formula  case  theory  remark  result
a-SiO2 with an OH site density of 4.1 sites/nm²  reaction O-H* + Mo(NtBu)2(NMe2)2 → O-Mo(NtBu)2(NMe2)* + HNMe2 (Mo(NtBu)2(NMe2)2 = bis(tert-butylimido)bis(dimethylamido)molybdenum) at a full inhibitor layer of butylphosphonic acid (bound by BuPO3H2 + OH* → PC4H10O3* + H2O; 3.4 per nm²), surface cell area 1.45 nm²  optB88-vdW//r²SCAN+rVV10  not checked against measurements; from a constrained structure, not a true saddle; one patch of a glass that a learned potential made; the slab has a lower form  TS energy relative to separated reactants 3.66 eV; surface reaction barrier starting from the adsorbed state 5.01 eV
clean (0001) facet of Ru  reaction AlMe2(OiPr) → AlMe(OiPr)* + Me* (AlMe2(OiPr) = isopropoxodimethylaluminium) at a full inhibitor layer of (dimethylamino)trimethylsilane (bound by SiMe3(NMe2) → SiC5H14N* + ½ H2; 1.9 per nm²), less one molecule per cell,, surface cell area 1.57 nm²  rev-vdW-DF2//r²SCAN+rVV10  not checked against measurements; an unconfirmed saddle  TS energy relative to separated reactants -2.15 eV